Calculated properties

FeCoIn (space group P3m1, no. 156) | WC | net magnetic moment μ 1.11 μB/atom
Hf2MnPt9 (space group P4/mmm), spins ferromagnetic | HSE | net magnetic moment μ 0.48 μB/atom
Mn2Hf2CSi2 (space group I4/mmm, no. 139), spins antiparallel between neighbouring (001) planes | HSE | net magnetic moment μ 0.00 μB/atom
Co2Ag2Cu3 (space group R3m, no. 160), pressure: 3 GPa | GGA-PBEsol (remark: doubtful) | net magnetic moment μ 0.46 μB/atom
CoPt5Zn4 (space group P4/mmm, no. 123), +0.5% equibiaxial strain in (001) | r²SCAN+rVV10 | net magnetic moment μ 0.25 μB/atom
V2Sn2S7Se (space group P3m1, no. 156), pressure: 1 GPa | v2-sregTM | net magnetic moment μ 0.17 μB/atom
SrCo2SiGe (space group I4mm), on the lattice of SrRh2SiGe | r²SCAN | net magnetic moment μ 0.22 μB/atom
NbMoGa6 (space group P4/mmm, no. 123), fixed NbMoAl6 cell | LDA | net magnetic moment μ 0.04 μB/atom
MnFePtNi9 (space group P4mm, no. 99) | LDA (VWN) | net magnetic moment μ 0.91 μB/atom
TiCo3 (space group Pm-3m, no. 221), fixed ZrCo3 cell | r²SCAN (remark: doubtful) | net magnetic moment μ 0.73 μB/atom
CoGaGe (space group P4/nmm, no. 129) | rSCAN | net magnetic moment μ 0.21 μB/atom
UFe2Ge2 (space group I4/mmm, no. 139), +2% [001] uniaxial strain | LDA | net magnetic moment μ 0.14 μB/atom
CsMnSb (space group P4/nmm, no. 129) | vdW-DF2 | net magnetic moment μ 0.00 μB/atom
CoNi7B4 (space group Cmm2, no. 35) | GGA-PBEsol | net magnetic moment μ 0.06 μB/atom
IrMn7 (space group Fm-3m), +1% uniaxial strain along [001] | r²SCAN | net magnetic moment μ 3.47 μB/atom
CoNi7 (space group Fm-3m, no. 225) | r²SCAN | net magnetic moment μ 0.87 μB/atom
H4FeO2Br2 (space group C2/m, no. 12), up-down-up-down spin configuration | HSE | net magnetic moment μ 0.00 μB/atom
manganese tetraboride (space group Pnnm, no. 58), +1% equibiaxial strain in (100) | GGA-PBEsol | net magnetic moment μ 0.11 μB/atom
MnCo2Pd (space group P3m1) | rMS-RPBEl | net magnetic moment μ 1.87 μB/atom
Ba2Ni3Sb2O2 (space group I4/mmm) | WC (remark: doubtful) | net magnetic moment μ 0.08 μB/atom
RuAgF6 (space group P-31c, no. 163), pressure: 5 GPa | B1WC | net magnetic moment μ 0.38 μB/atom
FeGaI6 (space group Cm, no. 8), pressure: 2 GPa | r²SCAN | net magnetic moment μ 0.62 μB/atom
NiPt3 (space group P4/mmm, no. 123) | rSCAN (remark: not the ground state) | net magnetic moment μ 0.55 μB/atom
Cs2FeBrF6 (space group I4/mmm, no. 139), uniaxial [110] strain of +2.4%, laterally clamped | rMS-RPBEl | net magnetic moment μ 0.30 μB/atom